{"compound": "hydrogenated amorphous silicon, with 10% H (modelled as H12Si108)", "system": "reaction Si-H + HF → Si-F + H2 of one molecule with one Si-H bond, at one 1.5 Å bond picked for a low product, with the attacked Si bonded to 1 H and 3 Si, and the leaving H to 1 Si", "method": "r2SCAN+rVV10", "remark": "this method missed its lab check on reaction energies; a learned potential made the glass; some cells of the glass have a lower form", "energy of reaction (referenced to the free gas and pristine glass, with the byproduct desorbed to the gas phase, negative when favorable) [eV]": -1.16}
{"compound": "2-atom W nanocluster on NH₂- and H-functionalized Si(100)-(2×1) (one of each per dimer, all NH₂ along one edge of the row)", "system": "putative global minimum, including any reaction with the surface", "method": "PBEsol", "remark": "the same calculation in r2SCAN+rVV10 missed its lab check; may include a change of the surface itself; an atom lies within the surface; it reacts with the surface, and a lower structure may well be missing", "excess energy per atom relative to the bulk metal [eV]": 2.70, "Eb/n relative to isolated gas-phase atoms (positive = bound) [eV]": 6.44}
{"compound": "Sn(NMe2)4 adsorbed on bare Ge(100), with buckled dimers (p(2×2))", "system": "coverage 0.78 per nm², reacted: split into SnC6H18N3 (on Ge) and C2H6N (on Ge), 1 Sn-N bond opened", "method": "r2SCAN+rVV10", "remark": "this method missed its lab check; other products may be lower", "reactive adsorption energy relative to the gas-phase molecule (negative = exothermic) [eV]": -4.34}
{"compound": "reaction Ir(EtCp)(cod)(g) + 9/4 (CH3)3CNH2(g) → Ir(s) + 87/8 C2H4(g) + 9/4 HCN(g)", "system": "cod: 1,5-cyclooctadiene", "method": "RPBE//rev-vdW-DF2", "remark": "this method missed its lab check, putting depositions too far uphill", "reaction energy (electronic) [eV]": 8.41, "thermodynamic driving force as ΔG of reaction at 200 °C, each gas at 1 bar [eV]": -0.69, "thermodynamic driving force as ΔG of reaction at 300 °C, each gas at 1 bar [eV]": -2.37, "thermodynamic driving force as ΔG of reaction at 400 °C, each gas at 1 bar [eV]": -4.04}
{"compound": "L12 ScIr3", "space_group": "Pm-3m", "method": "r2SCAN", "remark": "not checked against measurements", "PDOS_Sc-s(EF)/ΣPDOS(EF) [%]": 8, "percentage Sc p character of the projected density of states at the Fermi level [%]": 1, "Sc d contribution to the projected density of states at the Fermi level [%]": 13, "PDOS_Ir-s(EF)/ΣPDOS(EF) [%]": 4, "percentage Ir p character of the projected density of states at the Fermi level [%]": 4, "Ir d contribution to the projected density of states at the Fermi level [%]": 70}
{"compound": "clean GaN:In (101̄0) (one In on the closest like outermost-layer site not bonded to the site of interest)", "system": "reaction NH3(g) → NH2* + H* (dissociative adsorption; NH2 goes to the Ga atom and H to the N atom) at two bonded surface atoms (bare Ga and bare N), slab model with a 1.32 nm² lateral cell", "method": "r2SCAN+rVV10", "length of the newly formed N-Ga bond in the product [Å]": 1.99, "length of the newly formed H-N bond in the product [Å]": 1.02}
{"compound": "Pca2₁ HfO₂ with 6.25% Sr on cation sites and compensating vacancies on 3.12% of O sites, dopants filling adjacent cation planes perpendicular to the b axis in turn", "system": "σ = 0, Hf₃₀Sr₂O₆₂ simulation cell, monodomain, direction 1 = longest axis, direction 3 = +P defined from the fluorite structure", "method": "r2SCAN", "remark": "not checked against measurements", "C11 [GPa]": 306, "C22 [GPa]": 359, "C33 [GPa]": 375, "C23 [GPa]": 119, "C13 [GPa]": 87, "C12 [GPa]": 117}
{"compound": "substitutional N on the O site in amorphous In-Zn-O (In:Zn = 2:1)", "system": "at an O site with original In–O bond lengths of 2.04, 2.05 and 2.11 Å", "method": "HSE06", "remark": "a learned potential made the glass; not checked against measurements, and a related check on crystals missed; a single hole may be bound too weakly; one site in one model", "(0/-1) level's depth below the conduction band minimum [eV]": 0.47, "(0/-1) level relative to the valence band maximum [eV]": 1.42}
{"compound": "4H-CSi", "system": "Co substitutional on Si (CoSi), 4H, Si(h) site, charge state -2, 3 unpaired electrons, free-carrier scattering neglected, directionally averaged", "method": "HSE06 (partly with r2SCAN force constants) + T-matrix and Boltzmann transport", "remark": "the same calculation in r2SCAN missed its lab check on dopants that give free carriers; the defect's scattering is probably a little low; leaves out scattering by the defect's spin or reorientation; from a small supercell, whose images affect the defect strongly", "critical defect density nc for a 10% loss of lattice thermal conductivity (LTC) at 300 K [cm⁻³]": 3.7e+18, "critical defect density nc for a 50% loss of lattice thermal conductivity (LTC) at 300 K [cm⁻³]": 8.4e+19}
{"compound": "α-Al2O3", "space_group": "R-3c", "system": "interstitial Pt, in its lowest form at each charge", "method": "DD-r2SCAN", "remark": "the supercell may bias an open shell's anisotropy; not checked against measurements", "lowest diagonal component of the elastic dipole tensor in its principal axes, for charge state +1 and a Fermi level at the valence band edge (positive if it swells the crystal) [eV]": 25.4, "intermediate principal component of the defect elastic dipole in charge state +1, Fermi energy at the valence-band maximum, positive for a defect that expands the host [eV]": 32.7, "maximum principal elastic dipole, charge +1, EF − E_VBM = 0 (positive for expansion) [eV]": 48.6}
{"compound": "gaseous Sb(vinyl)3", "system": "name: trivinylantimony", "method": "binary-encounter-Bethe (BEB) theory on Hartree-Fock orbitals with an ωB97M-V threshold", "remark": "not checked against measurements", "total electron-impact ionization cross section at 70 eV [Å²]": 19.1, "total electron-impact ionization cross section at 100 eV [Å²]": 18.2, "total electron-impact ionization cross section at 200 eV [Å²]": 14.0, "total electron-impact ionization cross section at 500 eV [Å²]": 8.02, "total electron-impact ionization cross section at 1000 eV [Å²]": 4.81}
{"compound": "NbRh", "space_group": "Pmma, orthorhombic", "method": "PBEsol", "remark": "not checked against measurements; the lattice has imaginary phonons at 295 K in one or more functionals", "AFS (sum of spin-up and spin-down) [Å⁻²]": 39.0, "average Fermi velocity [×10⁵ m/s]": 4.87, "electronic density of states at the Fermi energy, N(EF) [states/(eV atom)]": 0.856}
{"compound": "CH₃CH(CH₃)O on the Si-terminated (021) facet of TiSi₂ in the C49 structure (axis convention a < c < b)", "method": "optB88-vdW//rev-vdW-DF2", "remark": "the same calculation in rev-vdW-DF2 missed its lab check", "formation energy w.r.t. CH₄(g) + H₂O(g) + H₂(g) [eV]": 0.32}
{"compound": "amorphous InGaZnO₄ (a-InGaZnO₄)", "system": "Ga atom (bonded to 4 O; 1.62 Å from the defect) at an O vacancy (charge +2; the missing O was bonded to 2 Ga and 1 Zn; nearest metals Ga at 1.6 Å, Zn at 1.9 Å, Zn at 2.5 Å, Ga at 2.8 Å and Zn at 3.1 Å)", "method": "LAK on r2SCAN geometries", "remark": "such values missed their lab check; a learned potential made the glass; includes a lasting rearrangement of the glass", "⁷¹Ga quadrupole coupling C_Q (eQV_zz/h) [MHz]": -15.2}
{"compound": "O interstitial at the asymmetric Σ27 (1 4̄ 1)/(1̄1 4̄ 5) grain boundary in bcc Mo (θ = 35.4°)", "system": "site at rank 18 of 87 in descending stability according to a machine-learned interatomic potential, solute atoms per area 0.79 nm⁻²", "method": "r2SCAN + Landauer transport", "remark": "this method missed its lab check on pure metals' clean boundaries; the solute changed the boundary's structure", "solute-induced increase in specific grain boundary resistance [fΩ m²]": 0.114, "specific resistance (resistance × area) [fΩ m²]": 1.06, "average probability that an electron coming from the (1 4̄ 1) grain is reflected [%]": 56.7, "average probability that an electron coming from the (1̄1 4̄ 5) grain is reflected [%]": 56.0, "Landauer G/A [×10¹⁵ S/m²]": 0.5323}
{"compound": "sellaite (F₂Mg)", "system": "Cl in an interstitial position (Clᵢ)", "method": "r2SCAN with HSE06 band edges", "remark": "a lower state may be missing", "zero-phonon energy for electron capture at a centre of charge 0 [eV]": 6.21, "relaxation energy E_rel (electron capture, initial charge 0) [eV]": 3.26, "full width at half maximum of the emission band at 300 K for electron capture at charge 0 [eV]": 1.10}
{"compound": "amorphous In-Ga-Zn oxide (In:Ga:Zn = 1:1:4)", "system": "O atom (bonded to 2 In and 1 Zn; 3.00 Å from the defect) at an O vacancy (charge +2; the missing O was bonded to 1 In and 3 Zn; nearest metals In at 2.0 Å, Zn at 2.4 Å, Zn at 2.4 Å, Zn at 2.5 Å and Zn at 3.1 Å)", "method": "HSE06 on r2SCAN geometries", "remark": "such values missed their lab check; a learned potential made the glass", "¹⁷O quadrupole coupling constant (C_Q) [MHz]": 6.46}
{"compound": "zincblende BP", "system": "Ti substitutional on B (TiB), charge state +1, off-center Ti, free-carrier scattering neglected, defect concentration 1×10²⁰ cm⁻³", "method": "HSE06 (partly with r2SCAN force constants) + T-matrix and Boltzmann transport", "remark": "the same calculation in r2SCAN missed its lab check on dopants that give free carriers; from a small supercell, whose images affect the defect strongly", "lattice thermal conductivity (LTC) at T = 200 K [W/(m·K)]": 257, "lattice thermal conductivity (LTC) at T = 400 K [W/(m·K)]": 121, "lattice thermal conductivity (LTC) at T = 600 K [W/(m·K)]": 87.4}
{"compound": "amorphous InGaZnO_x (In/Ga/Zn molar ratio 2/2/1)", "system": "In atom (bonded to 6 O at 2.00 to 2.44 Å), melt-quench model no. 1, without defects", "method": "HSE06 on r2SCAN geometries", "remark": "such values missed their lab check, which had only other elements; a learned potential made the glass", "quadrupole coupling constant C_Q of ¹¹⁵In [MHz]": 231}
{"compound": "the gas-phase silylation ScCl3 + SiH4 → Sc(SiH3)Cl2 + HCl", "method": "ωB97X-D3(BJ)", "ΔS_rxn at 298 K and 1 bar [J/(mol K)]": 27.2, "ΔZPVE from reactants to products [kJ mol⁻¹]": -5.9}
{"compound": "H interstitial in amorphous In-Ga-Zn-O (In:Ga:Zn = 2:1:1)", "system": "charge state -1, H bonded to Zn (1.67 Å) and In (1.96 Å), closest O 2.43 Å away from H", "method": "r2SCAN", "remark": "a learned potential made the glass; this method's wavenumbers just missed their lab check", "highest hydrogen mode frequency, harmonic [1/cm]": 1450, "QTAIM charge of H [e]": -0.44}
{"compound": "zinc blende AlN with Mg on 12.5% of the cation sites and Hf on 12.5% of the cation sites", "system": "stress-free, one quasi-random Al36Mg6Hf6N48 cell", "method": "r2SCAN", "remark": "not checked against measurements", "cell length a [Å]": 4.482}
{"compound": "Si(CH₃)₂(OH)-OH(aq)", "system": "reactant, before attack at the bond written as a dash", "method": "B3LYP-D4/C-PCM", "interatomic distance r(Si-O) for the bond to the departing group [Å]": 1.668}
{"compound": "alpha-quartz O₂Si", "system": "complex formed by a C substitutional on O and a Ga substitutional on Si (CO–GaSi), charge -1, C1 symmetry, atom: the defect's C, with 1 Si and 1 Ga as neighbours", "method": "r2SCAN", "valence angle ∠(Si–C–Ga) [degrees]": 139}
{"compound": "the gas-phase dissociative electron attachment e⁻ + GaMe3(PMe3) → GaMe2(PMe3) + CH3⁻", "method": "r2SCAN-D4//ωB97X-D3(BJ)", "remark": "not checked against measurements", "thermodynamic threshold (T = 0 K) [eV]": 3.08}
{"compound": "individual aluminum atom on otherwise adsorbate-free W₂N(001) with a tetragonal β-Mo₂N-type lattice", "method": "transition-state theory on r2SCAN+rVV10 with rev-vdW-DF2's prefactor", "remark": "this method missed its lab check on barriers; the slab's magnetism may be an artefact; the surface is metastable, as it has a lower form", "site-to-site jump frequency per path along the easiest direction at 25 °C [s⁻¹]": 2.4e-06, "site-to-site jump frequency per path along the easiest direction at 100 °C [s⁻¹]": 0.012, "site-to-site jump frequency per path along the easiest direction at 250 °C [s⁻¹]": 200, "site-to-site jump frequency per path along the easiest direction at 400 °C [s⁻¹]": 45000}
{"compound": "amorphous InGaZnO_x (In/Ga/Zn molar ratio 3/1/1)", "system": "O atom (neighbours Ga at 1.83 Å (which has 3 O), Zn at 2.03 Å (5 O), In at 2.20 Å (6 O), In at 2.64 Å (6 O); 2.82 Å from the defect) at an O vacancy (charge +1; the missing O was bonded to 2 In, 1 Ga and 1 Zn; nearest metals Ga at 1.9 Å, In at 2.4 Å, In at 2.5 Å, Zn at 2.5 Å and In at 3.6 Å)", "method": "HSE06 on r2SCAN geometries", "remark": "not checked against measurements; a learned potential made the glass; it may ionize in a larger cell; this form is never the stable one in HSE06", "Fermi contact coupling A_iso of ¹⁷O [MHz]": -53.2, "smallest-magnitude principal value of the ¹⁷O hyperfine tensor [MHz]": -45.3, "principal ¹⁷O HFCC (middle in magnitude) [MHz]": -45.5, "largest-magnitude principal value of the ¹⁷O hyperfine tensor [MHz]": -68.7}
{"compound": "gas-phase protolysis Ir(C2H4)2Cp + N2H4 → Ir(NH2NH)(C2H4)2 + CpH", "method": "PW6B95-D3(BJ)//ωB97X-D3(BJ)", "remark": "the same calculation in ωB97M-V missed its lab check on transition metals' reaction enthalpies", "molar reaction enthalpy ΔrH at T = 298 K [kJ mol⁻¹]": 134.7}
{"compound": "a shorted capacitor of wurtzite GaN (0001) between Ti(0001) electrodes", "system": "8 cation planes thick, hcp Ti strained to fit the film, single domain", "method": "spin-polarized r2SCAN+rVV10 on geometries relaxed without spin", "remark": "the same calculation in HSE06 missed its lab check; an electrode reconstructed; an interface reacted; carriers spilled into the film in r2SCAN+rVV10, so barriers and fields reflect a pinned band edge, not the interface; in GaN, electron barriers came out too high and hole barriers too low", "EC − EF at the interface that the polarisation points away from [eV]": -0.01, "Schottky barrier for electrons ΦBn (P toward the contact) [eV]": 1.29, "EF − EV at the interface that the polarisation points away from [eV]": 2.30, "hole Schottky barrier height with polarization pointing toward the interface [eV]": 1.00}
{"compound": "gas-phase reaction Ga(iPr-amd) → Ga + iPr-amd", "system": "iPr-amd: N,N'-diisopropylacetamidinato", "method": "a collision-limit estimate on PBE0-D3(BJ)", "remark": "not checked against measurements", "log10 of an upper bound on the high-pressure rate constant in s⁻¹ at 200 °C": -22.0, "log10 of an upper bound on the high-pressure rate constant in s⁻¹ at 300 °C": -15.2, "log10 of an upper bound on the high-pressure rate constant in s⁻¹ at 400 °C": -10.4}
{"compound": "BH + Br⁻ channel of DEA to gaseous BHBr", "method": "B2GP-PLYP-D3(BJ)//ωB97X-D3(BJ)", "remark": "not checked against measurements", "thermodynamic threshold (T = 0 K) [eV]": 0.48}
{"compound": "gas-phase reaction Ir(EtCp)(chd) → Ir(CH3)(chd) + cyclo[C(CH2)CHCHCHCH]", "system": "chd: 1,3-cyclohexadiene", "method": "r2SCAN-D4//PBE0-D3(BJ)", "remark": "the same calculation in ωB97M-V missed its lab check on main-group barriers; the saddle lies below the separated products", "ΔH‡(298 K), single step [kJ mol⁻¹]": 298.3}